First-principles data

* Te<sub>6</sub>VZr<sub>2</sub>, 2D sheet: DFT-PBEsol work function 4.9 eV
* AuV (P2<sub>1</sub>/m, monoclinic), (0 1 0) face, 8.2 Å thick film: hybrid DFT (HSE06) work function 4.1 eV
* AlFe<sub>2</sub> (I4<sub>1</sub>/amd, tetragonal), (0 0 1) face, 16.7 Å thick film: DFT (LDA) work function 4.4 eV
* PdRh<sub>2</sub> (I4/mmm, tetragonal), (1 0 0) face, 6.7 Å thick film: DFT (r2SCAN) work function 4.7 eV